Calculations on K<sub>4</sub>Mo<sub>2</sub>O<sub>6</sub>S<sub>2</sub>·3H<sub>2</sub>O (#15) with DFT (r2SCAN) yield a shear modulus of 9.0 GPa, a Young's modulus of 24.0 GPa, a Poisson ratio of 0.33, a density of 2.48 g/cm³, a hydrostatic bulk modulus of 23.1 GPa and a universal anisotropy index of 0.45.
Calculations on RhZnZr<sub>6</sub> (#148) with DFT (r2SCAN) yield a shear modulus of 33.3 GPa, a Young's modulus of 90.3 GPa, a Poisson ratio of 0.36, a density of 7.25 g/cm³, a hydrostatic bulk modulus of 103 GPa and a universal anisotropy index of 1.6.